formula  space group  case  theory  remark  result
monoclinic La8 P4 S2 Se1  C2/m  -  PET-OMat-S (machine-learned potential)  -  volume 29 Å³ per atom
monoclinic Cu2 Hf1 Se5 Sr2(010) surface  C2/m  8.0 Å film  PBEsol  -  surface energy 0.5 J/m²
tetragonal In1 Mo1 Nb14  P4/mmm  neutral Nb vacancy (site 5 of 5), 32-atom cell, from the pure elements  PBEsol  -  defect formation energy 2.8 eV
monoclinic ordered As2S1.5Te1.5  Cm  isolated sheet, 2 layers  LDA  doubtful  electron affinity 5.9 eV